First-principles data

## Ni9Sc2La (R-3m)
r2SCAN + spin-orbit coupling results
La orbital magnetic moment (spin quantization axis along c): -0.005 μB
μ_orb of La (spins ∥ a): -0.004 μB

## Fe9Ta2Hf (R-3m)
r2SCAN + spin-orbit coupling results
μ_orb of Hf (spins ∥ a): -0.034 μB
μ_orb of Ta (spins ∥ a): -0.032 μB

## RhCoSb2 (P-3m1)
r2SCAN + spin-orbit coupling results
orbital moment μL of Co for spins parallel to [−0.46 −0.91 1]: 0.043 μB
orbital moment μL of Rh for spins parallel to [−0.46 −0.91 1]: 0.005 μB
μ_orb of Co (spins ∥ a): 0.055 μB

## Sc2TiMnSi2 (P-4m2)
r2SCAN + spin-orbit coupling results
Ti orbital magnetic moment (spin quantization axis along c): -0.015 μB
Mn orbital magnetic moment (spin quantization axis along c): 0.014 μB
μ_orb of Ti (spins ∥ a): -0.012 μB
μ_orb of Mn (spins ∥ a): 0.008 μB

## MnY2C2 (Pnma)
r2SCAN + spin-orbit coupling results
μ_orb of Mn (spins ∥ a): 0.007 μB

## Co4YSi2 (P4_2/mnm)
r2SCAN + spin-orbit coupling results
Y orbital magnetic moment (spin quantization axis along c): -0.014 μB
Si orbital magnetic moment (spin quantization axis along c): -0.003 μB
μ_orb of Y (spins ∥ a): -0.009 μB
μ_orb of Si (spins ∥ a): -0.002 μB

## CsYMnS3 (Cmcm)
r2SCAN + spin-orbit coupling results
orbital moment μL of Mn for spins parallel to [0.10 1 0]: 0.008 μB
Mn orbital magnetic moment (spin quantization axis along c): 0.005 μB

## InTi2Zr (P4/mmm)
r2SCAN + spin-orbit coupling results
Ti orbital magnetic moment (spin quantization axis along c): -0.021 μB
μ_orb of Ti (spins ∥ a): -0.025 μB

## Fe9HfMg2 (R-3m)
r2SCAN + spin-orbit coupling results
Hf orbital magnetic moment (spin quantization axis along c): -0.042 μB
μ_orb of Hf (spins ∥ a): -0.045 μB

## MnNi4Sb (C2/m)
r2SCAN + spin-orbit coupling results
orbital moment μL of Mn for b-axis magnetisation: 0.021 μB
orbital moment μL of Sb for b-axis magnetisation: 0.001 μB
orbital moment μL of Mn for spins parallel to [−0.01 0 1]: 0.018 μB
orbital moment μL of Sb for spins parallel to [−0.01 0 1]: 0.003 μB

## IrRuMnV (F-43m)
r2SCAN + spin-orbit coupling results
Ru orbital moment for magnetization along [110]: 0.005 μB
Ir orbital moment for magnetization along [110]: 0.016 μB

## Ti2Fe2Ir2InGa (P-4m2)
r2SCAN + spin-orbit coupling results
Fe orbital magnetic moment (spin quantization axis along c): 0.063 μB
Ir orbital magnetic moment (spin quantization axis along c): 0.025 μB
μ_orb of Fe (spins ∥ a): 0.073 μB
μ_orb of Ir (spins ∥ a): 0.009 μB

## CrCuK2Se4 (Fddd)
r2SCAN + spin-orbit coupling results
Se orbital magnetic moment (spin quantization axis along c): 0.009 μB
orbital moment μL of Se for b-axis magnetisation: 0.007 μB

## Co10ZrSc (Pmmm)
r2SCAN + spin-orbit coupling results
μ_orb of Sc (spins ∥ a): -0.037 μB
μ_orb of Zr (spins ∥ a): -0.033 μB
Sc orbital magnetic moment (spin quantization axis along c): -0.019 μB
Zr orbital magnetic moment (spin quantization axis along c): -0.028 μB

## YHfFe10 (Pmmm)
r2SCAN + spin-orbit coupling results
Y orbital magnetic moment (spin quantization axis along c): -0.006 μB
Hf orbital magnetic moment (spin quantization axis along c): -0.055 μB
orbital moment μL of Y for b-axis magnetisation: -0.005 μB
orbital moment μL of Hf for b-axis magnetisation: -0.056 μB

## LaCo2Zn (Pmma)
r2SCAN + spin-orbit coupling results
μ_orb of La (spins ∥ a): -0.008 μB
orbital moment μL of La for b-axis magnetisation: -0.013 μB

## Fe6CoIr (P4/mmm)
r2SCAN + spin-orbit coupling results
Ir orbital magnetic moment (spin quantization axis along c): 0.087 μB
μ_orb of Ir (spins ∥ a): 0.070 μB

## Ir6RhFe (P4/mmm)
r2SCAN + spin-orbit coupling results
Fe orbital magnetic moment (spin quantization axis along c): 0.094 μB
μ_orb of Fe (spins ∥ a): 0.089 μB

## ScHf5Co6 (Immm)
r2SCAN + spin-orbit coupling results
Sc orbital magnetic moment (spin quantization axis along c): -0.019 μB
orbital moment μL of Sc for b-axis magnetisation: -0.019 μB

## RuCrCa2O6 (C2/m)
r2SCAN + spin-orbit coupling results
orbital moment μL of Ru for b-axis magnetisation: -0.014 μB
Cr orbital moment for magnetization along [103]: -0.026 μB
Ru orbital moment for magnetization along [103]: -0.011 μB

## SnFeZr (P-62m)
r2SCAN + spin-orbit coupling results
Zr orbital magnetic moment (spin quantization axis along c): -0.005 μB
orbital moment μL of Zr for b-axis magnetisation: -0.008 μB

## RuCa2Na3O6 (C2/m)
r2SCAN + spin-orbit coupling results
orbital moment μL of Ru for spins parallel to [0.28 0 1]: -0.015 μB
orbital moment μL of Ru for b-axis magnetisation: -0.014 μB

## CuMnBaAs2 (I-4m2)
r2SCAN + spin-orbit coupling results
Ba orbital magnetic moment (spin quantization axis along c): -0.002 μB
Mn orbital magnetic moment (spin quantization axis along c): 0.015 μB
μ_orb of Ba (spins ∥ a): -0.001 μB
μ_orb of Mn (spins ∥ a): 0.016 μB
μ_orb of As (spins ∥ a): 0.006 μB

## MoCrRuPt (Pmmm)
r2SCAN + spin-orbit coupling results
Cr orbital magnetic moment (spin quantization axis along c): 0.015 μB
Pt orbital magnetic moment (spin quantization axis along c): 0.023 μB
μ_orb of Mo (spins ∥ a): -0.003 μB
μ_orb of Cr (spins ∥ a): 0.007 μB

## NiYCaS3 (Cmcm)
r2SCAN + spin-orbit coupling results
Y orbital magnetic moment (spin quantization axis along c): -0.001 μB
μ_orb of Y (spins ∥ a): -0.002 μB
μ_orb of Ni (spins ∥ a): 0.096 μB

## Ni15Mn2La2 (R-3m)
r2SCAN + spin-orbit coupling results
La orbital magnetic moment (spin quantization axis along c): -0.011 μB
Mn orbital magnetic moment (spin quantization axis along c): 0.017 μB
μ_orb of La (spins ∥ a): -0.008 μB
μ_orb of Mn (spins ∥ a): 0.012 μB

## MnScGe (P-62m)
r2SCAN + spin-orbit coupling results
Mn orbital moment for magnetization along [120]: 0.016 μB
Mn orbital magnetic moment (spin quantization axis along c): 0.011 μB

## NiFeB (Pnma)
r2SCAN + spin-orbit coupling results
μ_orb of Fe (spins ∥ a): 0.046 μB
orbital moment μL of Fe for b-axis magnetisation: 0.044 μB
orbital moment μL of Ni for b-axis magnetisation: 0.017 μB

## MnPt3 (I4/mmm)
r2SCAN + spin-orbit coupling results
Mn orbital magnetic moment (spin quantization axis along c): 0.029 μB
μ_orb of Mn (spins ∥ a): 0.037 μB

## RuCoTaSc (P4mm)
r2SCAN + spin-orbit coupling results
Ta orbital magnetic moment (spin quantization axis along c): 0.009 μB
μ_orb of Sc (spins ∥ a): -0.010 μB
μ_orb of Ta (spins ∥ a): 0.023 μB

## Fe9LaSi4 (I4/mcm)
r2SCAN + spin-orbit coupling results
La orbital magnetic moment (spin quantization axis along c): -0.018 μB
Si orbital magnetic moment (spin quantization axis along c): -0.002 μB
μ_orb of La (spins ∥ a): -0.016 μB
μ_orb of Si (spins ∥ a): -0.003 μB

## RuFeLaP2 (I-4m2)
r2SCAN + spin-orbit coupling results
orbital moment μL of Fe for b-axis magnetisation: 0.038 μB
orbital moment μL of Fe for spins parallel to [1 0 0.07]: 0.038 μB